Calculated properties

We ran GGA-PBE on tetragonal RhLaGe3 [I4mm, no. 107] and found that its energy of formation is -0.76 eV per atom.

We ran GGA-PBE on monoclinic Nb2TiZrHf2N6 [C2, no. 5] and found that its density of states within about 0.4 eV of the Fermi level is 0.358 states/eV per atom.

We ran GFN1-xTB (tight binding) on trigonal ordered MoS1.75Se0.25 [P3m1, no. 156] (remark: doubtful: it relaxed to a cell whose proportions differ from the given one's by over 8%) and found that its shear modulus (Hill average) is 23.69 GPa, its Young's modulus (Hill average) is 61.68 GPa, its elastic constant C11 is 145.7 GPa and its elastic constant C12 is 41.78 GPa.

We ran GGA-PBE on a B1 LiCl(001) slab (15.4 Å slab) and found that its calculated band gap is 5.87 eV. In experiments on bulk LiCl (rock salt, Fm-3m), the band gap is 9.4 eV (mostly low-temperature values).

We ran GLLB-SC on a neutral Ge-on-Si antisite (site 2 of 3) in trigonal ordered Ge0.625Si0.375 [P3m1, no. 156] (cell size N_atoms = 32) and found that its calculated widest gap near the Fermi level is 0.469 eV and its calculated gap between filled and empty levels is 0.469 eV.

When Si substituting for Sb in B2AsSb [R3m] (1 in 7) is calculated with r²SCAN (remark: doubtful: it includes the strain energy of another functional's geometry), the substitution energy is -0.56 eV.

We ran GGA-PBE on a neutral Cu vacancy defect (site 1 of 3) in rhombohedral Sn2CuAu [R3, no. 146] (24-atom supercell, referenced to the pure elements) and found that its defect formation energy is 0.23 eV.

When hexagonal Ni3Ge2 [P-6m2, no. 187] is calculated with GGA-PBEsol, the bulk modulus is 180 GPa.

We ran revPBE on the (10-10) surface of TiMoN2 [P-3m1] (9.8 Å film) and found that its density of states within about 0.2 eV of the Fermi level is 0.469 states/eV per atom.

When a tetragonal AlInAg2Se4(100) slab [I-4, no. 82] (12.0 Å slab) is calculated with GGA-PBEsol, the electron affinity is 5.29 eV.

When a tetragonal BVS4(100) slab [I-4, no. 82] (5.0 Å slab) is calculated with HSE, the electron affinity is 4.79 eV.

When a monoclinic ordered GaAs0.8Sb0.2(010) slab [Cm, no. 8] (8.1 Å slab) is calculated with GGA-PBE, the ionization potential is 4.78 eV.

When a tetragonal ordered Hf0.5Ti0.5N(110) slab [P4/mmm, no. 123] (6.6 Å slab) is calculated with DFT-LDA, the work function is 2.69 eV.

We ran DFT-LDA on the (10-10) surface of TiCrP [P-62m] (22.2 Å film) (remark: doubtful) and found that its density of states within about 0.2 eV of the Fermi level is 0.670 states/eV per atom.

We ran PBE+D3(BJ) on an ultrathin sheet of trigonal NbSeTe [P-3m1, no. 164] (1L nanosheet) and found that its mean distance to the nearest neighbour is 2.660 Å, its height between the outermost atoms is 3.517 Å and its lattice constant a is 3.532 Å.

We ran rev-vdW-DF2 on orthorhombic TaCu3Se2S2 [Cmm2, no. 35] (remark: doubtful: it includes the strain energy of another functional's geometry) and found that its energy of formation is -0.61 eV per atom.

We ran r²SCAN on orthorhombic Cr3B4 [Immm, no. 71] and found that its density of states within about 0.2 eV of the Fermi level is 0.589 states/eV per atom.

When a neutral O vacancy (next to 2 Ir and 1 W) in IrWO5 [Amm2] (28-atom cell) is calculated with r²SCAN, the mean outward shift of the defect site's first shell of neighbours is -0.172 Å and the largest shift of a host atom is 0.259 Å.

When an ultrathin sheet of rhombohedral GeCrTe3 [R-3, no. 148] (1L nanosheet) is calculated with DFT-LDA, the largest spin moment on one atom is 3.047 μB.

When Al on the Si site (site 1 of 4) in monoclinic ordered Hf0.25Ti0.75Si [Pm, no. 6] (x_Al = 25%) is calculated with LDA+SOC, the density of states within about 0.4 eV of the Fermi level is 0.512 states/eV per atom.

When triclinic ordered Ta1.5Nb0.5O5 [P1, no. 1] is calculated with GGA-PBEsol, the mean distance from Ta to its 6 nearest neighbours is 1.998 Å.

When a (100) slab of Ta6C5Si (roughly 10 Å in thickness, a {110} face of the cubic parent, outermost tantalum substituted with niobium) is calculated with GGA-PBE, the density of states within about 0.2 eV of the Fermi level is 0.412 states/eV per atom.

When a rhombohedral NiPd(11-20) slab [R-3m, no. 166] (4.0 Å slab) is calculated with GGA-PBE, the surface energy is 1.75 J/m².

When Bi on the Hf site (site 2 of 2) in monoclinic ordered Hf0.8Ti0.2Se2 [C2/m, no. 12] (x_Bi = 25%) is calculated with DFT-LDA, the density of states within about 0.4 eV of the Fermi level is 0.226 states/eV per atom.